{"compound": "Ga4Al2PAs5", "space_group": "P1", "system": "neutral P-on-Al antisite (site 1 of 2), 24-atom cell, from the pure elements", "method": "PBEsol+D3(BJ)", "remark": "doubtful: it includes the strain energy of another functional's geometry", "defect formation energy [eV]": 2.53}
{"compound": "Ba2WAlO6", "space_group": "I4/mmm", "system": "neutral O interstitial, 30-atom cell, from the pure elements", "method": "DFT (PBEsol)", "defect formation energy [eV]": 3.85}
{"compound": "orthorhombic Ti4Nb3Pd", "space_group": "Pmmm", "system": "neutral V_Nb (8-fold site), 32-atom cell, from the pure elements", "method": "PET-MAD-S 1.6 (machine-learned potential)", "defect formation energy [eV]": 1.53}
{"compound": "orthorhombic In4Al3As7", "space_group": "Imm2", "system": "neutral V_In (site 1 of 2), 28-atom cell, from the pure elements", "method": "r2SCAN meta-GGA", "defect formation energy [eV]": 3.97}
{"compound": "tetragonal CdZn2Se3", "space_group": "I-4m2", "system": "neutral Cd_i, 30-atom cell, from the pure elements", "method": "DFT (PBEsol)", "defect formation energy [eV]": 2.52}
{"compound": "tetragonal Hf3ZrPd2", "space_group": "P4mm", "system": "neutral Zr_Hf (next to 9 Hf and 5 Pd), 24-atom cell, from the pure elements", "method": "DFT (PBEsol)", "defect formation energy [eV]": 0.03}
{"compound": "orthorhombic Ga8AsSb7", "space_group": "Amm2", "system": "neutral As_Sb (site 1 of 4), 32-atom cell, from the pure elements", "method": "r2SCAN meta-GGA", "defect formation energy [eV]": -0.24}
{"compound": "SnGe7Se8", "space_group": "Pm", "system": "neutral Ge vacancy (site 1 of 7), 32-atom cell, from the pure elements", "method": "HSE06 hybrid DFT", "remark": "doubtful: it includes the strain energy of another functional's geometry", "defect formation energy [eV]": 2.05}
{"compound": "tetragonal CoAgCu6", "space_group": "P4/mmm", "system": "neutral Co_Ag, 32-atom cell, from the pure elements", "method": "DFT (PBEsol)", "defect formation energy [eV]": 0.60}
{"compound": "MgNiSi", "space_group": "P4/nmm", "system": "neutral Si-on-Mg antisite, 48-atom cell, from the pure elements", "method": "HSE06 hybrid DFT", "remark": "doubtful: it includes the strain energy of another functional's geometry", "defect formation energy [eV]": 0.81}
{"compound": "orthorhombic In5Al2Sb7", "space_group": "Imm2", "system": "neutral V_Sb (site 2 of 4), 28-atom cell, from the pure elements", "method": "r2SCAN+SOC", "remark": "doubtful: it includes the strain energy of another functional's geometry", "defect formation energy [eV]": 3.31}
{"compound": "orthorhombic In3Ga3S8", "space_group": "Imm2", "system": "neutral V_In (6-fold site), 28-atom cell, from the pure elements", "method": "r2SCAN meta-GGA", "defect formation energy [eV]": 0.14}
{"compound": "TaFe4In", "space_group": "F-43m", "system": "neutral In vacancy, 24-atom cell, from the pure elements", "method": "MS-B86bl", "defect formation energy [eV]": 3.06}
{"compound": "Cs3ClBr2", "space_group": "P-3m1", "system": "neutral Cs vacancy (next to 3 Br and 3 Cl), 24-atom cell, from the pure elements", "method": "MACE-MPA-0+D3(BJ) (machine-learned potential)", "defect formation energy [eV]": 3.38}
{"compound": "monoclinic Sn6Ge9Si", "space_group": "Cm", "system": "neutral Ge_i, 32-atom cell, from the pure elements", "method": "SevenNet-0 (machine-learned potential)", "defect formation energy [eV]": 1.11}
{"compound": "cubic YIn3N4", "space_group": "Pm-3m", "system": "neutral V_Y, 32-atom cell, from the pure elements", "method": "PET-OMAD-S (machine-learned potential)", "defect formation energy [eV]": 9.57}
{"compound": "tetragonal Ac3O4I", "space_group": "P4/mmm", "system": "neutral V_I, 32-atom cell, from the pure elements", "method": "r2SCAN+D3(BJ)", "defect formation energy [eV]": 4.46}
{"compound": "trigonal V3Mo5N8", "space_group": "P-3m1", "system": "neutral Vac_Mo (site 2 of 3), 32-atom cell, from the pure elements", "method": "HSE06 hybrid DFT", "remark": "doubtful: it includes the strain energy of another functional's geometry", "defect formation energy [eV]": 1.65}
{"compound": "Cu3AsS4", "space_group": "P-43m", "system": "neutral K interstitial, 32-atom cell, from the pure elements", "method": "BEEF-vdW", "remark": "doubtful: it includes the strain energy of another functional's geometry", "defect formation energy [eV]": 1.96}
{"compound": "W2S3Se", "space_group": "Imm2", "system": "neutral H interstitial, 24-atom cell, from the pure elements", "method": "AM05", "remark": "doubtful: it includes the strain energy of another functional's geometry", "defect formation energy [eV]": 1.33}
{"compound": "rhombohedral Y4Cu2ZnGa", "space_group": "R-3m", "system": "neutral Ga_Y (next to 4 Cu, 1 Ga and 3 Zn), 32-atom cell, from the pure elements", "method": "r2SCAN+SOC", "remark": "doubtful: it includes the strain energy of another functional's geometry", "defect formation energy [eV]": 0.77}
{"compound": "tetragonal LaLuCu2O2Se2", "space_group": "P4mm", "system": "neutral V_La, 32-atom cell, from the pure elements", "method": "r2SCAN meta-GGA", "remark": "doubtful", "defect formation energy [eV]": 8.67}
{"compound": "PdZrF6", "space_group": "R-3", "system": "neutral Pd interstitial, 32-atom cell, from the pure elements", "method": "DFT (PBEsol)", "defect formation energy [eV]": 1.48}
{"compound": "orthorhombic WMoSe3Te", "space_group": "Pmm2", "system": "neutral V_W (next to 4 Se and 2 Te), 24-atom cell, from the pure elements", "method": "r2SCAN+rVV10", "defect formation energy [eV]": 3.83}